Computed values

* tetragonal Sr2Cu4Ga3Sn (space group P-4m2): vdW-DF2 DOS within ~0.4 eV of EF 0.451 states/eV per atom
* tetragonal Sr2LaRh4Sb3 (space group P-4m2), neutral antimony monovacancy (VSb) (4-fold site), 30-atom cell: r2SCAN DOS within ~0.4 eV of EF 0.651 states/eV per atom